{"compound": "methanol/Ag(111) adsorption system with a clean substrate surface", "system": "molecularly adsorbed at 0.87 per nm²", "method": "rev-vdW-DF2", "remark": "the same calculation in r2SCAN+rVV10 missed its lab check", "adsorption energy (negative if bound) [eV]": -0.35}
{"compound": "amorphous oxide of Ga and Zn in the atomic ratio 2:1", "system": "Ga atom (with a share of the trapped electrons; neighbours O at 1.91, 1.91, 2.04 and 2.28 Å; nearest metal Ga at 2.46 Å; 4.2 Å from the defect) at interstitial H (charge -1; as a hydroxyl; nearest metals Zn at 2.4 Å, Ga at 2.4 Å, Ga at 2.4 Å, Zn at 2.5 Å and Ga at 2.6 Å)", "method": "LAK ΔSCF on r2SCAN geometries", "remark": "not checked against measurements; a learned potential made the glass; metals trap two of the electrons; includes a lasting rearrangement of the glass; without the cell's charged background, about 0.2 eV higher per unit of positive charge", "core-level Ga 2p binding-energy shift (relative to its element's mean in the defect-free film) [eV]": -0.54}
{"compound": "amorphous oxide of Ga and Zn in the atomic ratio 1:5", "system": "mean spectrum of 8 random O atoms, quenched sample no. 6, free of defects, convolved with a 1 eV broadening function, energies calibrated on the observed peak of ZnO", "method": "r2SCAN with half a core hole", "remark": "such values missed their lab check; a learned potential made the glass", "onset of the O K-edge absorption (where the cross-section reaches 0.25 Mb) [eV]": 532.12, "centroid of the O K-edge absorption (over 528 to 548 eV) [eV]": 538.80, "peak energy of the O K-edge absorption (the only peak) [eV]": 535.4}
{"compound": "amorphous multicomponent oxide with In, Ga and Zn cations in a mole ratio of 1:4:1", "system": "O atom (bonded to 2 In and 2 Ga; 2.81 Å from the defect) at an O vacancy holding one H (charge -1; as H on metal; the missing O was bonded to 1 In, 2 Ga and 1 Zn; nearest metals Zn at 2.1 Å, In at 2.2 Å, Ga at 2.2 Å, Ga at 2.8 Å and Zn at 3.1 Å)", "method": "r2SCAN", "remark": "such values missed their lab check; a learned potential made the glass; it may ionize in a larger cell; metals trap two of the electrons, and in HSE06 such forms are almost never as stable as charge +1", "quadrupole coupling C_Q of ¹⁷O [MHz]": -2.33, "field-gradient asymmetry η": 0.75}
{"compound": "α-Al2O3(0001) (hydroxylated, bridging OH: 15.3 nm⁻²)", "system": "band of the Al-O stretch of OH bonded to two Al and Mo (mixed with the bend of OH bonded to two Al and Mo; antisymmetric Mo-O stretch of O bonded to two Al and Mo; one mode per cell) at the reacting site before the step O-H* + (O)2MoF4* → (O)3MoF3* + HF (earlier: MoF6 binds at O-H and loses F as HF, then the grafted group loses F as HF to another O-H), simulation cell of 1.4 nm²", "method": "r2SCAN+rVV10", "remark": "less sure, as it couples to atoms that were held", "share of the named motion in the band [%]": 24}
{"compound": "H2O2-induced oxidation in water of the Ge–Si linkage in a Ge(SiH3)(OH)2–SiH3 cluster representing SiGe", "system": "microsolvated by 6 additional H2O, c(etchant) = 1 mol/L, oxidation in multiple steps", "method": "PBE0-D3(BJ)/SMD//B3LYP-D4", "remark": "this method missed its lab check; the change with temperature is unreliable; ωB97M-V's barriers for Ge and SiGe are far above those from measured etch rates", "log10 of the Eyring rate per bond in s⁻¹ (80 °C, 1 mol/L of etchant)": 0.1}
{"compound": "wurtzite gallium mononitride", "system": "As at the N position paired with Ca at the Ga position, ground-state structure at each charge state q", "method": "HSE06", "remark": "not checked against measurements", "relaxation volume (charge 0) [Å³]": 26.8, "slope of the formation energy with tensile biaxial strain in the (001) plane (charge 0) [meV/%]": -690, "slope of the formation energy with tensile strain under uniaxial stress along [100] (charge 0) [meV/%]": -235}
{"compound": "germanium", "space_group": "Fd-3m, No. 227", "system": "He interstitial at the 90° Shockley partial dislocation, Burgers vector 1/6⟨112⟩, line along ⟨110⟩, glide plane (111), core structure: glide set, with the double-period reconstruction, one defect per 16.1 Å of line", "method": "r2SCAN", "remark": "this method missed its lab check in Si", "binding energy to the dislocation (positive if they attract, Fermi level 0.02 eV above the valence band) [eV]": 0.45, "binding energy to the dislocation (positive if they attract, Fermi level 0.24 eV above the valence band) [eV]": 0.45}
{"compound": "2×1-reconstructed Ge(001), otherwise H-terminated", "system": "reaction Si2H6(g) → SiH3* + SiH3* (dissociative adsorption; SiH3 goes to the Ge atom and SiH3 to the Ga atom) at the two atoms of one dimer (bare Ge and bare Ga), surface supercell of 2.56 nm²", "method": "HSE06-D3(BJ)//r2SCAN+rVV10 with a ωB97M-V cluster correction", "remark": "not checked against measurements", "adsorption energy before reaction (negative if bound) [eV]": -0.50}
{"compound": "TaN", "space_group": "P-6m2", "system": "cleavage through a sheet of Ru on Ta sites in the (10-10) plane, WC-type structure, 2.95 Ru per nm² or 1 per 4 primitive cells of the plane, neutral cell, cut between atomic planes 1.70 Å apart, with N outermost on one side and Ta on the other, with Ru in the crystal before cleaving", "method": "r2SCAN", "remark": "r2SCAN probably overstates the clean faces' magnetism", "Bader charge of Ru [e]": 0.35, "shortest Ru-N distance [Å]": 2.156, "expansion normal to the sheet [Å]": 0.00}
{"compound": "amorphous multicomponent oxide with In, Ga and Zn cations in a mole ratio of 3:2:1", "system": "Zn atom (neighbours O at 1.92, 1.95, 2.03, 2.05 and 2.37 Å; nearest metal Ga at 2.88 Å), pristine, quenched model 8", "method": "r2SCAN ΔSCF", "remark": "not checked against measurements; a learned potential made the glass", "core-level Zn 2p binding-energy shift (relative to its element's mean in the defect-free film) [eV]": -0.12}
{"compound": "bare (001) surface of monoclinic HfO2", "system": "intact adsorbed SiMe3Cl, coverage 0.95 × 10¹⁴ cm⁻²", "method": "r2SCAN on r2SCAN+rVV10 geometries", "remark": "the surface is metastable, as it has a lower form; at best metastable, as a reacted form is lower; a bond of the surface opens", "shift of the vacuum level by the adsorbate (relative to the adsorbate-free surface) [eV]": -1.23}